Simulation summary

Si(110):H with one H per top Si, etch step (*Si)(*SiH)2SiBr + Br(g) → (*SiH)2SiBr2 + *Si• (Br• breaking the Si-Si back bond), 1.25 nm² surface cell / r2SCAN+rVV10 (remark: the etchant has already bound at the start; the saddle may be that of another motion) / zero-point correction to the activation barrier (from an intermediate): 0.00 eV
Ge(100)-(2×1):H, one H per surface dimer atom, reaction Ge-H* + ZrCl4 → Ge-Cl* + ZrHCl3 (ligand's swap with surface hydrogen), 1.28 nm² surface cell / r2SCAN+rVV10 / ZPE(TS) − ZPE(adsorbed state): -0.02 eV / ZPE contribution to the saddle-point energy relative to the separated reactants: -0.01 eV / zero-point vibrational energy (ZPVE) correction to the adsorption energy of the reactant before it reacts: 0.01 eV / zero-point energy correction to the reaction energy from the separated reactants to the separated products: -0.04 eV
α-quartz SiO2(10-10) with 7.6 vicinal silanols per nm², etch step (*O)SiF3 + HF(g) → *OH + SiF4(g) (HF breaking the last Si-O back bond; once the site has reacted with 2 HF), 1.31 nm² surface cell / r2SCAN+rVV10 / zero-point vibrational energy (ZPVE) correction to the barrier height from the adsorbed state: -0.08 eV / vibrational zero-point correction to the saddle-point energy relative to the infinitely separated reactants: 0.01 eV / zero-point vibrational energy (ZPVE) correction to the pre-reaction adsorption energy: 0.09 eV / zero-point energy correction to the reaction energy from separated reactants to separated products: 0.08 eV